{"compound": "dhcp lanthanum", "space_group": "P6_3/mmc", "system": "started as P63/mmc", "method": "r²SCAN", "bulk modulus [GPa]": 23, "measured": "bulk modulus = 27.9 GPa (α, dhcp)"}
{"compound": "LaYTaNbO8", "space_group": "P2", "system": "+0.75% biaxial strain in the (001) plane", "method": "GGA-PBE", "hole mass (harmonic mean over directions) [m_e]": 1.865, "energy relative to the unstrained cell [meV/atom]": 0.981, "mean in-plane stress, positive in tension [GPa]": 1.563}
{"compound": "monoclinic ordered In0.6Al0.4As", "space_group": "Cm", "system": "-0.75% biaxial strain in the (001) plane", "method": "r²SCAN", "lattice constant a [Å]": 13.78, "lattice constant b [Å]": 4.158, "lattice constant c [Å]": 10.29, "density [g/cm³]": 4.972, "mean distance to the nearest neighbour [Å]": 2.521, "shortest distance from In to its first shell of neighbours [Å]": 2.610}
{"compound": "trigonal ordered CdS0.5Se0.5", "space_group": "P3m1", "method": "GGA-PBEsol", "energy of formation [eV/atom]": -0.6}
{"compound": "B2 CoFe", "system": "at 4.5 GPa", "method": "GGA-PBE", "density of states within about 0.2 eV of the Fermi level [states/eV per atom]": 0.614, "mean Fermi velocity [10⁵ m/s]": 4.396, "spin polarisation near the Fermi level [%]": -51.86, "largest spin moment on one atom [μB]": 2.900, "measured": "CoFe (Pm-3m) at ambient pressure: ordered moment = 2.9 μB (for Fe, ordered alloy, neutron diffraction and magnetometer)"}
{"compound": "hexagonal Li2Pt", "space_group": "P6_3/mmc", "method": "GGA-PBEsol", "density [g/cm³]": 8.800, "mean distance to the nearest neighbour [Å]": 2.476, "lattice constant a [Å]": 4.253, "lattice constant c [Å]": 5.033, "mean distance from the Li site to its first shell of neighbours [Å]": 2.677}
{"compound": "trigonal Fe3Co10Pd", "space_group": "P3m1", "method": "SevenNet-l3i5 (machine-learned potential)", "lowest optical phonon at the zone centre (negative if imaginary) [cm⁻¹]": 35.46}
{"compound": "WSTe", "space_group": "P1", "method": "PBE+D3(BJ)", "energy relative to the R3m order with 40% unlike pairs [meV/atom]": -23.75}
{"compound": "orthorhombic Ba3SrZr2O8", "space_group": "Amm2", "system": "+3% uniaxial strain along [001], other dimensions held", "method": "r²SCAN", "remark": "doubtful", "hole mass (harmonic mean over directions) [m_e]": 1.647}
{"compound": "tetragonal FeCo3PtNi3", "space_group": "P4mm", "system": "+2% uniaxial strain along [001]", "method": "GGA-PBE", "net moment [μB/atom]": 1.3}
{"compound": "RbOH", "space_group": "Cmcm", "system": "+3% shear strain between [010] and [001]", "method": "PET-MAD-S 1.6+D3(BJ) (machine-learned potential)", "energy relative to the unstrained cell [meV/atom]": 0.178, "shear stress [GPa]": 0.129}
{"compound": "ordered InSe0.5S0.5", "system": "two-dimensional (2D) nanosheet, +2.4% biaxial strain in its plane", "method": "GGA-PBE", "remark": "doubtful", "electron affinity [eV]": 4.9}